{"compound": "YRh5As2", "space_group": "Immm", "method": "r²SCAN", "4d orbital population per Y atom (occupied states)": 1.9, "occupied Y 4d band center relative to the Fermi level [eV]": -2.55, "4d orbital population per Rh atom (occupied states)": 8.2, "occupied Rh 4d band center relative to the Fermi level [eV]": -2.56, "4s orbital population per As atom (occupied states)": 1.5, "occupied As 4s band center relative to the Fermi level [eV]": -12.51}
{"compound": "hexagonal magnesium tantalum boride MgTaB4", "space_group": "#191", "method": "r²SCAN", "5d orbital population per Ta atom (occupied states)": 3.8, "occupied Ta 5d band center relative to the Fermi level [eV]": -4.41, "2p orbital population per B atom (occupied states)": 2.7, "occupied B 2p band center relative to the Fermi level [eV]": -5.20}
{"compound": "monoclinic Ba2Ge2Si", "space_group": "#12", "method": "r²SCAN", "3p orbital population per Si atom (occupied states)": 3.1, "occupied Si 3p band center relative to the Fermi level [eV]": -3.16}
{"compound": "triclinic Ag-Au-Ga compound Ag5Au4Ga", "space_group": "#2", "method": "r²SCAN", "4d orbital population per Ag atom (occupied states)": 9.9, "occupied Ag 4d band center relative to the Fermi level [eV]": -4.78, "5d orbital population per Au atom (occupied states)": 9.8, "occupied Au 5d band center relative to the Fermi level [eV]": -4.48, "4s orbital population per Ga atom (occupied states)": 1.5, "occupied Ga 4s band center relative to the Fermi level [eV]": -6.42}
{"compound": "trigonal cobalt palladium iridium oxide CoPdIrO6", "space_group": "#163", "method": "r2SCAN+U", "2p orbital population per O atom (occupied states)": 4.8, "occupied O 2p band center relative to the Fermi level [eV]": -3.80}
{"compound": "Rb3HBrCl", "space_group": "P21/m", "method": "r2SCAN+rVV10", "3p orbital population per Cl atom (occupied states)": 5.8, "centre of gravity of the occupied Cl 3p states with respect to the top of the valence band [eV]": -2.70}
{"compound": "orthorhombic HfZr2NiAg2Al3", "space_group": "#38", "method": "r²SCAN", "4d orbital population per Ag atom (occupied states)": 9.6, "occupied Ag 4d band center relative to the Fermi level [eV]": -5.83, "3p orbital population per Al atom (occupied states)": 2.5, "occupied Al 3p band center relative to the Fermi level [eV]": -3.10}
{"compound": "monoclinic Sc-Zr compound ScZr2", "space_group": "#12", "method": "r²SCAN", "3d orbital population per Sc atom (occupied states)": 1.8, "occupied Sc 3d band center relative to the Fermi level [eV]": -0.93, "4d orbital population per Zr atom (occupied states)": 3.1, "occupied Zr 4d band center relative to the Fermi level [eV]": -1.27}
{"compound": "orthorhombic Ba-Ag-In compound Ba2Ag5In5", "space_group": "#38", "method": "r²SCAN", "5p orbital population per Ba atom (occupied states)": 6.0, "occupied Ba 5p band center relative to the Fermi level [eV]": -14.23, "4d orbital population per Ag atom (occupied states)": 9.8, "occupied Ag 4d band center relative to the Fermi level [eV]": -5.05, "5s orbital population per In atom (occupied states)": 1.2, "occupied In 5s band center relative to the Fermi level [eV]": -5.80}
{"compound": "tetragonal calcium manganese palladium phosphide Ca2MnPd7P3", "space_group": "#119", "method": "r²SCAN", "3d orbital population per Mn atom (occupied states)": 5.4, "occupied Mn 3d band center relative to the Fermi level [eV]": -3.12, "4d orbital population per Pd atom (occupied states)": 9.3, "occupied Pd 4d band center relative to the Fermi level [eV]": -3.32, "3p orbital population per P atom (occupied states)": 3.9, "occupied P 3p band center relative to the Fermi level [eV]": -4.02}
{"compound": "tetragonal strontium nickel aluminum germanide Sr2Ni4AlGe3", "space_group": "#115", "method": "r²SCAN", "3d orbital population per Ni atom (occupied states)": 8.9, "occupied Ni 3d band center relative to the Fermi level [eV]": -1.88, "3p orbital population per Al atom (occupied states)": 2.3, "occupied Al 3p band center relative to the Fermi level [eV]": -3.05, "4s orbital population per Ge atom (occupied states)": 1.5, "occupied Ge 4s band center relative to the Fermi level [eV]": -8.83}
{"compound": "hexagonal Sr-Pd-Ag compound Sr2Pd3Ag", "space_group": "#194", "method": "r²SCAN", "4d orbital population per Pd atom (occupied states)": 9.6, "occupied Pd 4d band center relative to the Fermi level [eV]": -2.58, "4d orbital population per Ag atom (occupied states)": 9.9, "occupied Ag 4d band center relative to the Fermi level [eV]": -5.07}